First-principles data

Formula, Space group, Case, Method, Remark, Result
Ti interstitial in a-Si4O5N2, -, "q = +2, midgap Fermi level, mean over the most stable site in each supercell", DD-PBE0 on r2SCAN geometries, not checked against measurements; a learned potential made the glass; charge or spin leaves the guest in some cells; an electronic state is unsure, solution energy referenced to the isolated Ti atom -3.30 eV
MoN, Pnma, "S trapped at a vacancy of N, S next to 6 Mo and 6 N, including the vacancy's formation, S taken from S2 gas, removed N referred to the pure element", r2SCAN+rVV10 on rescaled r2SCAN geometries, "not checked against measurements; the defect's cell may have distorted, which slightly raises its energy", E_sol (no ZPE) 1.24 eV; impurity solution energy after r2SCAN zero-point correction 1.30 eV
cubic Al2Pt, Fm-3m, "Be atom occupying a Pt lattice site, element-rich limits at μi = μi(pure element) or where a vacancy formation energy reaches zero, other compounds neglected", RPBE on r2SCAN geometries, not checked against measurements, "defect formation energy of dissolved Be, Pt-rich chemical potentials, bulk Be reference 2.67 eV; defect formation energy of dissolved Be, Al-rich chemical potentials, bulk Be reference 0.03 eV"
W interstitial in a-LaAlO3, -, "defect charge 0, energetically preferred site of each cell, arithmetic mean over cells", HSE06 on r2SCAN geometries, not checked against measurements; a learned potential made the glass, solution energy referenced to the isolated W atom -2.44 eV
an extra Y atom in phosphosilicate glass with one P to eight Si, -, "charge 0, mean over cells' lowest sites", r²SCAN, not checked against measurements; the glass is a bond-switching model, solution energy referenced to bulk Y -2.20 eV; solution energy referenced to the isolated Y atom -6.31 eV
cubic AlIr, Pm-3m, Sb atom occupying an Ir lattice site, PBEsol on r2SCAN geometries, not checked against measurements; may not be converged with the cell's size, "defect formation energy of dissolved Sb, chemical potentials fixed by bulk Sb and bulk Ir 5.04 eV"
AuAl2, Fm-3m, "Na on Al's site, rich limits set by the pure elements or spontaneous vacancies, ignoring other compounds", RPBE on r2SCAN geometries, not checked against measurements, "defect formation energy of dissolved Na, Au-rich chemical potentials, bulk Na reference 0.50 eV; defect formation energy of dissolved Na, Al-rich chemical potentials, bulk Na reference 1.13 eV"
trigonal V2N, P-31m, Cd interstitial defect, RPBE on r2SCAN geometries, not checked against measurements, solution energy of Cd relative to bulk Cd 7.42 eV
tetragonal MoSi2, I4/mmm, "Nb atom occupying a Mo lattice site, element-rich limits at μi = μi(pure element) or where a vacancy formation energy reaches zero, other compounds neglected", optB86b-vdW on r2SCAN geometries, not checked against measurements; may not be converged with the cell's size, "defect formation energy of dissolved Nb, Mo-rich chemical potentials, bulk Nb reference 0.10 eV; defect formation energy of dissolved Nb, Si-rich chemical potentials, bulk Nb reference -1.28 eV"
tetragonal Al3Nb, I4/mmm, "K atom occupying an Al lattice site, most favorable crystallographically distinct site", optB86b-vdW on r2SCAN geometries, not checked against measurements, "defect formation energy of dissolved K, chemical potentials fixed by bulk K and bulk Al 5.02 eV"
Ca interstitial in a-In2O3, -, "q = +2, midgap Fermi level, mean over the most stable site in each supercell", r²SCAN, not checked against measurements; a learned potential made the glass, solution energy referenced to bulk Ca -5.66 eV; solution energy referenced to the isolated Ca atom -7.77 eV
cubic NiSi2, Fm-3m, Ge atom occupying a Ni lattice site, RPBE on r2SCAN geometries, not checked against measurements, "defect formation energy of dissolved Ge, chemical potentials fixed by bulk Ge and bulk Ni 3.60 eV"
NbSi2, P6222, "interstitial O, most stable site, O next to 2 Si, O taken from H2O with release of H2", r²SCAN, not checked against measurements, E_sol (no ZPE) 2.08 eV; dissolution energy including zero-point vibrational energy 1.87 eV
hexagonal Ti, P6_3/mmc, Pd interstitial defect, PBEsol on r2SCAN geometries, not checked against measurements, solution energy of Pd relative to bulk Pd 1.15 eV
Mo2C, Pbcn, Bi on C's site, optB86b-vdW on r2SCAN geometries, not checked against measurements, solution energy of Bi relative to bulk Bi and diamond 8.77 eV
amorphous SnO2, -, "one N2 molecule, at one cell's lowest site, centred 1.88 Å from the nearest atom of the undisturbed glass, closest contact N to O 2.39 Å", r2SCAN on r2SCAN+rVV10 geometries, "not checked against measurements; a learned potential made the glass; for the intact gas, which may also react with the glass", "E_sol (vs. free gas, < 0 if bound) 2.57 eV"
hexagonal TaSi2, P6_222, Sn interstitial defect, PBEsol on r2SCAN geometries, not checked against measurements; it pushes an atom of Si off its site, solution energy of Sn relative to bulk Sn 5.58 eV
TaC, Fm-3m, "Fe on C's site, rich limits set by the pure elements or spontaneous vacancies, ignoring other compounds", RPBE on r2SCAN geometries, not checked against measurements, "defect formation energy of dissolved Fe, Ta-rich chemical potentials, bulk Fe reference 3.46 eV; defect formation energy of dissolved Fe, C-rich chemical potentials, bulk Fe reference 3.88 eV"
cubic WN, Pm-3m, Nb interstitial defect, r²SCAN, not checked against measurements, solution energy of Nb relative to bulk Nb -0.63 eV
cubic AlMo3, Pm-3n, Ag atom occupying an Al lattice site, RPBE on r2SCAN geometries, not checked against measurements, "defect formation energy of dissolved Ag, chemical potentials fixed by bulk Ag and bulk Al 2.48 eV"
an extra Ir atom in amorphous SiO2 of low density, -, "charge +2, Fermi level at mid-gap, mean over cells' lowest sites", r²SCAN, not checked against measurements; the glass is a bond-switching model, solution energy referenced to bulk Ir 8.06 eV; solution energy referenced to the isolated Ir atom 0.95 eV
TiSi, Pnma, "Li on Ti's site, rich limits set by the pure elements or spontaneous vacancies, ignoring other compounds", optB86b-vdW on r2SCAN geometries, not checked against measurements, "defect formation energy of dissolved Li, Ti-rich chemical potentials, bulk Li reference 2.00 eV; defect formation energy of dissolved Li, Si-rich chemical potentials, bulk Li reference 0.45 eV"
HfB2, P6/mmm, "Sn on Hf's site, rich limits set by the pure elements or spontaneous vacancies, ignoring other compounds", optB86b-vdW on r2SCAN geometries, not checked against measurements; may not be converged with the cell's size, "defect formation energy of dissolved Sn, Hf-rich chemical potentials, bulk Sn reference 7.06 eV; defect formation energy of dissolved Sn, B-rich chemical potentials, bulk Sn reference 3.93 eV"
hexagonal NbB2, P6/mmm, Mn atom occupying a B lattice site, RPBE on r2SCAN geometries, not checked against measurements, "defect formation energy of dissolved Mn, chemical potentials fixed by bulk Mn and bulk B 1.85 eV"